r²SCAN gives Zr2Co2Al [P4/mbm] an average QTAIM atomic volume of Zr of 14.4 Å3, an average QTAIM atomic volume of Co of 18.0 Å3 and an average QTAIM atomic volume of Al of 17.5 Å3.

r²SCAN gives ErAlGe [Cmcm] an average QTAIM atomic volume of Er of 16.5 Å3, an average QTAIM atomic volume of Al of 14.7 Å3 and an average QTAIM atomic volume of Ge of 27.8 Å3.

r²SCAN gives Sc4Co4Ga [C2/m] an average QTAIM atomic volume of Sc of 11.8 Å3, an average QTAIM atomic volume of Co of 20.3 Å3 and an average QTAIM atomic volume of Ga of 18.6 Å3.

r²SCAN gives RbNaNiAs2 [Cmcm] an average QTAIM atomic volume of Rb of 27.1 Å3, an average QTAIM atomic volume of Na of 10.5 Å3, an average QTAIM atomic volume of Ni of 16.2 Å3 and an average QTAIM atomic volume of As of 33.5 Å3.

r²SCAN predicts that EuAl3(BO3)4 [C2] has an average QTAIM atomic volume of Eu of 14.6 Å3, an average QTAIM atomic volume of Al of 3.2 Å3, an average QTAIM atomic volume of B of 1.4 Å3 and an average QTAIM atomic volume of O of 12.7 Å3.

r²SCAN gives Ti4AlSb [C2/m] an average QTAIM atomic volume of Ti of 14.3 Å3, an average QTAIM atomic volume of Al of 19.4 Å3 and an average QTAIM atomic volume of Sb of 27.3 Å3.

r²SCAN gives Sr2Au4InGe3 [P-4m2] an average QTAIM atomic volume of Sr of 19.1 Å3, an average QTAIM atomic volume of Au of 26.0 Å3, an average QTAIM atomic volume of In of 21.0 Å3 and an average QTAIM atomic volume of Ge of 19.8 Å3.

r²SCAN gives MnFe6P4 [P-6m2] an average QTAIM atomic volume of Mn of 10.3 Å3, an average QTAIM atomic volume of Fe of 9.9 Å3 and an average QTAIM atomic volume of P of 14.1 Å3.

r²SCAN predicts that Ni2Cu6Au [R-3m] has an average QTAIM atomic volume of Ni of 11.8 Å3, an average QTAIM atomic volume of Cu of 11.2 Å3 and an average QTAIM atomic volume of Au of 17.4 Å3.

r²SCAN gives Pt2NbAl [P4/mmm] an average QTAIM atomic volume of Pt of 21.2 Å3, an average QTAIM atomic volume of Nb of 13.9 Å3 and an average QTAIM atomic volume of Al of 4.6 Å3.

r2SCAN+rVV10 predicts that PbLa2Br2 [R-3m] has an average QTAIM atomic volume of Pb of 45.4 Å3, an average QTAIM atomic volume of La of 24.9 Å3 and an average QTAIM atomic volume of Br of 41.6 Å3.

r²SCAN gives TiTa [P4/nmm] an average QTAIM atomic volume of Ti of 13.8 Å3 and an average QTAIM atomic volume of Ta of 21.9 Å3.

r2SCAN+rVV10 gives SrSc2Se4 [Cmcm] an average QTAIM atomic volume of Sr of 18.7 Å3, an average QTAIM atomic volume of Sc of 10.8 Å3 and an average QTAIM atomic volume of Se of 32.8 Å3.

r²SCAN predicts that Ca2MnPt4Si3 [P-4m2] has an average QTAIM atomic volume of Ca of 12.9 Å3, an average QTAIM atomic volume of Mn of 12.2 Å3, an average QTAIM atomic volume of Pt of 25.1 Å3 and an average QTAIM atomic volume of Si of 12.9 Å3.

r²SCAN predicts that CaRh3Sb2 [C2/m] has an average QTAIM atomic volume of Ca of 13.7 Å3, an average QTAIM atomic volume of Rh of 19.8 Å3 and an average QTAIM atomic volume of Sb of 21.8 Å3.

r²SCAN gives SrLa4Pt4 [I4/m] an average QTAIM atomic volume of Sr of 25.0 Å3, an average QTAIM atomic volume of La of 26.0 Å3 and an average QTAIM atomic volume of Pt of 37.0 Å3.

r²SCAN predicts that ZnIn [P6_3/mmc] has an average QTAIM atomic volume of Zn of 17.5 Å3 and an average QTAIM atomic volume of In of 24.6 Å3.

r²SCAN gives Ca3LaMg8 [R3m] an average QTAIM atomic volume of Ca of 18.1 Å3, an average QTAIM atomic volume of La of 33.4 Å3 and an average QTAIM atomic volume of Mg of 31.5 Å3.

r2SCAN+rVV10 predicts that Ba4P2O [I4mm] has an average QTAIM atomic volume of Ba of 28.4 Å3, an average QTAIM atomic volume of P of 45.1 Å3 and an average QTAIM atomic volume of O of 15.3 Å3.

r²SCAN predicts that HfFeIrSn [F-43m] has an average QTAIM atomic volume of Hf of 12.8 Å3, an average QTAIM atomic volume of Fe of 13.6 Å3, an average QTAIM atomic volume of Ir of 22.1 Å3 and an average QTAIM atomic volume of Sn of 17.0 Å3.

r²SCAN gives Ce6O5N [C2/m] an average QTAIM atomic volume of Ce of 19.3 Å3, an average QTAIM atomic volume of O of 12.2 Å3 and an average QTAIM atomic volume of N of 13.9 Å3.

r2SCAN+rVV10 predicts that Sr4BiNTe [Cmcm] has an average QTAIM atomic volume of Sr of 20.7 Å3, an average QTAIM atomic volume of Bi of 61.4 Å3, an average QTAIM atomic volume of N of 20.4 Å3 and an average QTAIM atomic volume of Te of 55.5 Å3.

r²SCAN predicts that BaV2SiO8 [P-3] has an average QTAIM atomic volume of Ba of 23.9 Å3, an average QTAIM atomic volume of V of 7.6 Å3, an average QTAIM atomic volume of Si of 2.5 Å3 and an average QTAIM atomic volume of O of 15.4 Å3.

r²SCAN gives ZrCoGe [Pnma] an average QTAIM atomic volume of Zr of 14.1 Å3, an average QTAIM atomic volume of Co of 14.0 Å3 and an average QTAIM atomic volume of Ge of 18.7 Å3.